Computed values

GGA-PBEsol gives the (010) facet of orthorhombic MgCd2Hg2Te5 in Imm2 (6.9 Å thick layer) a calculated minimum direct band gap of 1.132 eV.
HSE gives AgGaTe2 in I-42d a calculated largest gap near EF of 1.221 eV and a calculated energy gap between occupied and unoccupied states of 1.221 eV. In the lab, it shows a band gap of 1.32 eV (chalcopyrite, direct).
GAM predicts that a two-dimensional structure of monoclinic AgNCO in P2_1/m (layer count 2) has a calculated band gap of 3.0 eV.
HISS predicts that Au substituting for Rh in NbRhAs2 in Pnma (1 in 8) has a DOS within ~0.4 eV of EF of 0.265 states/eV per atom.
HSE predicts that monoclinic CoPS in P2_1/c (remark: doubtful: it includes the strain energy of another functional's geometry) has an E_form of -0.6 eV atom⁻¹.
HSE predicts that tetragonal Rh4Cu in I4/m has a calculated band gap of 0.0 eV.
GGA-PBEsol gives the neutral Ag vacancy (V_Ag) (site 1 of 3) in tetragonal Ba2Ag4BiAs3 in P-4m2 (supercell size: 30 atoms) a DOS within ~0.4 eV of EF of 0.341 states/eV per atom.
GGA-PBEsol gives a substitutional Zr impurity at the Nb site (Zr_Nb) (site 1 of 2) in trigonal TaNb2N3 in P-3m1 (1 of 16 replaced) a DOS within ~0.4 eV of EF of 0.222 states/eV per atom.
HSE predicts that a substitutional Re impurity at the vanadium site (Re_V) in B-V2O5 in C2/c (1 of 8 replaced) (remark: doubtful: the cell isn't fully relaxed) has an energy of substitution of 2.1 eV.
HISS predicts that the (11-20) surface of SrTa2O6 in P-31m (5.3 Å film) has a calculated minimum direct band gap of 6.825 eV. Experiment gives bulk SrTa2O6 (orthorhombic, Pnma) a band gap of 4.4 eV.
DFT-LDA predicts that a substitutional Cd impurity at the Zn site (Cd_Zn) in rhombohedral Zn3Ga5 in R-3m (1 of 12 replaced) has a DOS within ~0.4 eV of EF of 0.379 states/eV per atom.
r²SCAN gives the (101) facet of tetragonal Co2CuAl3 in P4/mmm (8.1 Å thick layer) (remark: doubtful: the cells may be in different spin or electronic states, so their differences needn't come from the stated change) a work function Φ of 4.3 eV.
r²SCAN predicts that the (110) facet of tetragonal Pd3Te in I-4 (14.4 Å thick layer) has a DOS within ~0.2 eV of EF of 0.404 states/eV per atom.
r²SCAN gives a substitutional Pb impurity at the vanadium site (Pb_V) in tetragonal MnV2O4 in I4_1/amd (1 of 8 replaced) (remark: not the ground state) a lattice parameter a of 6.159 Å, a cell length c of 8.474 Å, a ⟨d⟩ from the doped site to its 6 NNs of 2.407 Å and an atomic volume change ΔΩ/Ω0 of 4.878 %.
r²SCAN predicts that the neutral Na vacancy (V_Na) in namansilite (NaMnSi2O6) (40-atom cell, chemical potentials of the pure elements) has a formation energy of 3.7 eV.
GGA-PBEsol gives the (10-10) facet of rhombohedral MgPdF6 in R-3 (7.2 Å thick layer) a calculated band gap of 0.0 eV.
HSE predicts that a substitutional Bi impurity at the Ge site (Bi_Ge) (site 1 of 2) in tetragonal YGe2NbO8 in I-4m2 (1 of 6 replaced) (remark: doubtful: the run may have ended in a false, metastable or unconverged electronic or spin state) has a calculated largest gap near EF of 1.140 eV, a net spin magnetisation per cell of 0.500 Bohr magnetons and a largest local magnetic moment (spin contribution) of 0.080 Bohr magnetons.
MS-B86bl predicts that a neutral Li interstitial in ZnCrPO5 in P-1 (32-atom cell, from the pure elements) (remark: doubtful: it includes the strain energy of another functional's geometry) has a formation energy of -0.8 eV.
HSE predicts that chalcopyrite ZnGeP2 in I-42d has a calculated band gap of 2.0 eV. When it is measured, the band gap is 2.2 eV.
revPBE0 predicts that a substitutional I impurity at the S site (I_S) (site 2 of 3) in gamma-Li3PS4 (1 of 16 replaced) (remark: doubtful) has a calculated largest gap near EF of 2.199 eV.
HSE gives tetragonal Sc5Ag4Zn in P4/mmm a DOS within ~0.2 eV of EF of 0.557 states/eV per atom.
SevenNet-l3i5 (machine-learned potential) predicts that rhombohedral Co4Pd in R-3m has an E_form of 0.0 eV atom⁻¹.
LAK gives a substitutional Br impurity at the S site (Br_S) (4-fold site) in hexagonal V3S4 in P6_3/m (12.5% Br doping) a DOS within ~0.4 eV of EF of 0.369 states/eV per atom.
DD-r²SCANH gives tetragonal BaAgSF in P4/nmm a calculated largest gap near EF of 3.279 eV and a calculated energy gap between occupied and unoccupied states of 3.279 eV.